DFT results

amorphous SiO2 film surface with an areal OH density of 4.1/nm², bis(2,4-dimethylpentadienyl)ruthenium adsorbed on a full inhibitor layer of acetic acid (bound by AcOH + OH* → C2H3O2* + H2O; 3.4 per nm²), in-plane cell area 1.45 nm², pressure of the gas 10 Pa / transition-state theory on HSE06-D3(BJ)//r²SCAN+rVV10 (remark: not checked against measurements; one patch of a glass that a learned potential made; the slab has a lower form; with estimated vibrations) / log10 of the equilibrium fractional coverage by the intact molecule, ignoring reactions (250 °C): -8.1
bare Ru(0001), tetrakis(dimethylamido)hafnium adsorbed on a full inhibitor layer of butylamine (bound by BuNH2 → C4H10N* + ½ H2; 2.5 per nm²), 1.57 nm² cell, gas at 10 Pa / transition-state theory on rev-vdW-DF2//r²SCAN+rVV10 (remark: not checked against measurements; with estimated vibrations) / log10 of the equilibrium fractional coverage by the intact molecule, ignoring reactions (250 °C): -8.1
bare tungsten(110), MoCl5 adsorbed on a full inhibitor layer of benzaldehyde (bound by benzaldehyde → C7H5O* + ½ H2; 2.0 per nm²), less one molecule per cell,, in-plane cell area 1.48 nm², pressure of the gas 10 Pa / transition-state theory on rev-vdW-DF2//r²SCAN+rVV10 (remark: not checked against measurements; with estimated vibrations) / log10 of the equilibrium fractional coverage by the intact molecule, ignoring reactions (400 °C): 0.0
β-Si3N4(0001) with 6.0 OH and 6.0 NH per nm², Mo(C6H6)2 adsorbed, 1.50 nm² cell, gas at 10 Pa / transition-state theory on rev-vdW-DF2//r²SCAN+rVV10 (remark: not checked against measurements; a structure isn't fully relaxed; the slab has a lower form) / log10 of the equilibrium fractional coverage by the intact molecule, ignoring reactions (250 °C): -8.0